DFT results

| formula | system | functional | remark | E_seg at the most stable site (reference: most stable site in bulk Mo, negative = bound) [eV] |
|---|---|---|---|---|
| Ru at the Σ3 symmetric tilt GB (coherent twin, plane (112), axis [1-10]) in bcc Mo | areal solute density 1.37 atoms/nm² | RPBE | the same calculation in r2SCAN missed its lab check | -0.41 |